DFT results

crystal  case  method  remark  thermodynamic charge-state transition energy (+1/0) measured from the valence band top of 4H-SiC [eV]  thermodynamic charge-state transition energy (0/-1) measured from the valence band top of 4H-SiC [eV]
near-interface V_O–F complex for SiO$_{2}$ on polar-face 4H-SiC  d = 2.6 Å into a-SiO$_{2}$ from interface 1, 4H-SiC(0001) Si face / a-SiO$_{2}$  HISS  one site in one model; the passivant doesn't stay bonded at the defect; a nearby site is lower; a lower state of another sort isn't counted; the same calculation in HSE06 missed its lab check  2.02  3.03